compound	space group	theory	a [angstrom]	unit-cell parameter c [angstrom]	mass per unit volume [g/cm³]	mean nearest-neighbor separation [angstrom]	average interlayer distance d [angstrom]
Cu2Sb2Se5	P-3m1, trigonal	PBE+D3(BJ)	3.827	15.12	6.624	2.664	15.12